Within r2SCAN, barium iridium oxide (Ba₆IrO₂) (C2/m) is found to have a bulk modulus of 21 GPa.
Within LDA, the Mg-Ta-Ru compound MgTaRu₂ (Fm3̄m) (compare: structure) is found to have a calculated band gap in LDA of 0.00 eV.
Within G₀W₀@r2SCAN (with r2SCAN's spin-orbit coupling added), BiAlTeO6 (P-31c) is found to have a calculated least direct gap by G0W0 with spin-orbit coupling of 4.31 eV and a calculated excess of the least direct gap over the band gap by G0W0 with spin-orbit coupling of 0.24 eV.
Ag₂HgSiTeSe₃ (P1) was studied in r2SCAN+rVV10, where its bulk modulus equals 39 GPa.